Calculated properties

With HISS, we obtain for the titanium niobium germanide Ti4NbGe3 (space group I4/mcm, #140) a theoretical band gap of 0.0 eV.
With PBEsol, we obtain for RuBi2 intermetallic (space group Pnnm, #58) a theoretical band gap of 0.0 eV.
Calculations on the uranium cobalt phosphide UCoP2 (space group P4/nmm, #129) with HSE03 yield a theoretical band gap of 0.0 eV.
With HSE06, we obtain for the TaZr3C2N2(11-20) surface (space group R-3m, #166) (film thickness 6.4 Å) a theoretical band gap of 0.0 eV.
With HSE06, we obtain for the (11-20) surface plane of sodium rhodium sulfide NaRhS2 (space group P-3m1, #164) (film thickness 10.8 Å) a theoretical band gap of 1.3 eV.
Calculations on CoAgCu4 (space group P4mm) with HSE06 yield a theoretical band gap of 0.0 eV.
With HISS, we obtain for the (001) surface plane of zirconium niobium oxide ZrNbO4 (space group C2/m, #12) (film thickness 6.4 Å) (remark: doubtful: a missing or small moment may come from starting with too little spin, or none) a theoretical band gap of 0.0 eV.
With HSEsol, we obtain for the Ga4SiO8(110) surface (space group C2/m, #12) (film thickness 8.5 Å) a theoretical band gap of 3.9 eV.
Calculations on the (11-20) surface plane of vanadium molybdenum carbide VMo2C2 (space group R-3m, #166) (film thickness 8.9 Å) with HSE06 yield a theoretical band gap of 0.0 eV.
With LDA, we obtain for the zirconium cobalt silicide ZrCoSi (space group P4/nmm, #129) a theoretical band gap of 0.0 eV.
Calculations on ZnSn4 intermetallic (space group Ccce, #68) with r2SCAN yield a theoretical band gap of 0.0 eV.
Calculations on the (100) surface plane of NbZnGa intermetallic (space group P4/nmm, #129) (film thickness 3.7 Å) with HSE06 yield a theoretical band gap of 0.0 eV.
Calculations on the lanthanum lutetium tungsten oxide LaLuW2O8 (space group C2, #5) with PBEsol yield a theoretical band gap of 0.0 eV.
With HSE06, we obtain for a (110) film of Ti3Sn intermetallic (≈10-Å-thick layer) a theoretical band gap of 0.0 eV.
Calculations on the (100) surface of Ag2GeO3 (space group Cmc21) (4.8 Å film) with HSE06 yield a theoretical band gap of 2.6 eV. When bulk Ag2GeO3 (phase not stated) is measured, the band gap is 1.8 eV.
Calculations on the cesium sodium telluride Cs3NaTe4 (space group Immm, #71) with r2SCAN yield a theoretical band gap of 0.5 eV.
Calculations on the yttrium zirconium nitride Y2Zr2N3 (space group C2/m, #12) with LDA yield a theoretical band gap of 0.0 eV.
With rVV10, we obtain for a sheet of hafnium tin selenide Hf2SnSe6 (space group C2/m, #12) (number of layers: 2) a theoretical band gap of 0.2 eV.
Calculations on Ga4PAs2Sb (space group I-4) with GW (G0W0@r2SCAN) yield a theoretical band gap of 1.3 eV.
Calculations on the (100) surface plane of TiV3 intermetallic (space group P4/nmm, #129) (film thickness 7.5 Å) with LDA yield a theoretical band gap of 0.0 eV.
Calculations on the (100) surface plane of SrPtGa3 intermetallic (space group I4mm, #107) (film thickness 8.7 Å) with HSE06 yield a theoretical band gap of 0.0 eV.
Calculations on the tin germanide SnGe3 (space group Pmm2, #25) with PBEsol yield a theoretical band gap of 0.0 eV.
With HSE12s, we obtain for the (100) surface of BaZn3Ga (space group I4mm) (6.7 Å film) a theoretical band gap of 0.0 eV.
With optPBE-vdW, we obtain for the (010) surface of InAl3AsSb3 (space group Cm) (6.5 Å film) a theoretical band gap of 0.3 eV.
Calculations on the Zn4SSe2Te(11-20) surface (space group R3m, #160) (film thickness 6.0 Å) with rev-vdW-DF2 yield a theoretical band gap of 1.8 eV.
With N12-SX, we obtain for the (100) surface of MgH2OCl2 (space group Pnma) (4.4 Å film) a theoretical band gap of 6.1 eV.
With PBEsol+DMFT, we obtain for the (100) surface plane of nickel germanide Ni5Ge (space group C2/m, #12) (film thickness 7.4 Å) a theoretical band gap of 0.0 eV.
Calculations on the Al2BAs3(100) surface (space group I-4m2, #119) (film thickness 7.5 Å) with PBEsol (remark: doubtful: the gap is so narrow that the bands may be crossed or inverted) yield a theoretical band gap of 0.1 eV.
With HSE06, we obtain for the (010) surface plane of indium gallium aluminum antimonide InGa3AlSb5 (space group Cm, #8) (film thickness 4.4 Å) a theoretical band gap of 1.6 eV.
With HSE06, we obtain for LuPdAl intermetallic (space group P-62m, #189) a theoretical band gap of 0.0 eV.
With PBEsol, we obtain for the strontium gallium antimonide SrGaSb (space group Pnma, #62) a theoretical band gap of 0.0 eV.
With HSE06, we obtain for a (001) film of MgScPt intermetallic (~8 Å thick, indexed on the ordered crystal's axes, outermost Sc replaced by Hf) a theoretical band gap of 0.0 eV.